First-principles data

## monoclinic Li2HgGaAlS5 (C2, #5)
r²SCAN results
density: 3.72 g cm⁻³
crystal binding energy relative to isolated atoms: 3.57 eV/atom

## rhombohedral YInO2 (10-17) surface (R-3m, #166)
r²SCAN+rVV10 results
remark: perhaps lowered by a distortion
surface formation energy: 0.30 J/m2

## NaLa12Sn2VO24 (R3)
HSE06 results
theoretical band gap: 1.55 eV

## orthorhombic LiAlC (Pnma, #62)
r²SCAN results
atomic volume: 10.0 Å3/atom

## OsAs2Se (P21/c)
r²SCAN results
bulk modulus B: 124 GPa

## triclinic ZnNiIn4Al4F30 (P-1, #2)
r²SCAN+rVV10 results
shear modulus μ: 40 GPa
Young modulus: 91 GPa

## monoclinic Ho2SiO5 (P21/c, #14)
r²SCAN results
bulk modulus B: 154 GPa

## rhombohedral Li3Ni3TaO7 (R3, #146)
r²SCAN+U+rVV10 results
density: 6.43 g cm⁻³
energy above the convex hull of competing phases: 27 meV per atom